cubic SiC (3C, F-43m) with 3.12% of the carbon atoms replaced by antimony (1.5×10²¹ cm⁻³), periodically repeated neutral dopants, lattice constants fixed at the undoped r2SCAN values by r²SCAN (remark: not checked against measurements) => Δ_SOC(EF − EC) for the undoped host with rigid bands at the same electron concentration n 0.000 eV
TiRuSi (Pnma), r2SCAN structure, axes b < a < c by HSE06 + Boltzmann transport with a constant mean free path (remark: not checked against measurements; its Fermi surface is small, so slight doping could change this greatly) => orbital magnetoresistance with the field perpendicular to the current (three-axis average, field × mean free path = 100 T nm) 2.5 %, orbital magnetoresistance with the field perpendicular to the current (three-axis average, field × mean free path = 1000 T nm) 130 %, ordinary (orbital) longitudinal magnetoresistance averaged over three axes at a field–mean-free-path product of 100 T nm 0.46 %, ordinary (orbital) longitudinal magnetoresistance averaged over three axes at a field–mean-free-path product of 1000 T nm 7.9 %
amorphous Ga-Zn oxide (Ga:Zn = 1:1), O atom (bonded to 2 Ga and 1 Zn; 3.08 Å from the defect) at an O vacancy (charge 0; the missing O was bonded to 2 Ga and 2 Zn; nearest metals Zn at 1.7 Å, Ga at 1.8 Å, Ga at 1.8 Å, Zn at 2.6 Å and Zn at 3.1 Å) by HSE06 on r2SCAN geometries (remark: such values missed their lab check; a learned potential made the glass) => ¹⁷O NMR quadrupolar coupling parameter C_Q 5.21 MHz
dimerized Si(100)-(2×1) surface saturated with one H atom per dimer atom, reaction Ru(dmbd)(CO)3 → Ru(dmbd)(CO)2* + CO (Ru(dmbd)(CO)3 = tricarbonyl(2,3-dimethylbutadiene)ruthenium), simulation cell cross-section 1.18 nm² by r2SCAN+rVV10 (remark: this method missed its lab check on barriers) => surface reaction barrier starting from the adsorbed state 1.69 eV, energy of the transition state with respect to the separated reactants 1.14 eV
single Cu interstitial in amorphous sp² BN, charge: +1, configurational average over supercells by r²SCAN (remark: the glass is a bond-switching model) => QTAIM charge of Cu at the transition state of migration 0.69 e, total spin moment at the transition state (TS) of the hop 0 Bohr magnetons, Cu nearest-neighbor distance at the top of the migration barrier 1.99 angstrom, strain energy of the amorphous host at the migration saddle point -1.31 eV
a-InGaO (In:Ga = 2:1), O atom (of a hydroxyl; neighbours In at 2.10 Å (which has 6 O), In at 2.17 Å (5 O); H at 0.966 Å; 0.97 Å from the defect) at interstitial H (charge -1; as a hydroxyl; nearest metals In at 2.4 Å, In at 2.5 Å, In at 2.6 Å, Ga at 2.8 Å and In at 3.1 Å) by r²SCAN (remark: such values missed their lab check; a learned potential made the glass; the structure isn't a minimum in HSE06; it may ionize in a larger cell; metals trap two of the electrons, and in HSE06 such forms are almost never as stable as charge +1) => ¹⁷O NMR quadrupolar coupling parameter C_Q -6.31 MHz, quadrupolar asymmetry 0.59
amorphous phase of In-Ga-Zn-O with 3:1:2 cation stoichiometry, O atom (bonded to 2 In and 1 Ga; 3.56 Å from the defect) at an O vacancy (charge 0; the missing O was bonded to 4 In; nearest metals In at 1.7 Å, In at 2.1 Å, In at 2.2 Å, In at 2.4 Å and Ga at 3.4 Å) by LAK on r2SCAN geometries (remark: such values missed their lab check; a learned potential made the glass; includes a lasting rearrangement of the glass) => ¹⁷O NMR quadrupolar coupling parameter C_Q 4.65 MHz
Mo(CH3C(CH2)(CH3)N)((CH3)3CN)Cl2 adsorbed on Mo(110) precovered with 6.8 N per nm², cell cross-section 1.75 nm^2 by rev-vdW-DF2 (remark: the surface itself rearranges; the layer rearranges into a higher form than its reference, and a lower one may exist) => r_max(C–N), adsorbate-internal bonds 1.54 angstrom, r_max(Mo–Cl), adsorbate-internal bonds 2.61 angstrom
S–Xe pair (neutral atoms, isolated), lowest electronic state obtained, classical binary collision, repulsive part of the potential only, energy in the centre-of-mass frame by scalar-relativistic ωB97M-V (remark: not checked against measurements) => transport cross section at 100 eV 4.75 Å², transport cross section at 300 eV 2.80 Å², transport cross section at 1000 eV 1.38 Å², transport cross section at 3000 eV 0.655 Å²
the gas-phase dissociation GaMe3(OMe2) → GaMe2(OMe2) + CH3 by ωB97M-V//ωB97X-D3(BJ) (remark: not checked against measurements) => 0 K bond dissociation energy 3.35 eV
Mg2TiIr5B2 (P4/mbm), r2SCAN structure by LAK => Fermi velocity averaged over the Fermi surface 6.32 ×10⁵ m/s
V_O defect in the TiN(001)–a-Al2O3–TiN(001) sandwich, within the amorphous Al2O3 layer, d = 3.8 Å from the electrode's outermost plane, interface 1, 3 Al neighbours, 8.6×10¹³ cm^-2 by r²SCAN (remark: one site in one model; includes a wider rearrangement of the stack; another form of the defect shifts it differently; only its sign was checked against measurements) => change in n-type Schottky barrier height, ΔSBH_n (positive with rising EWF) 1.07 eV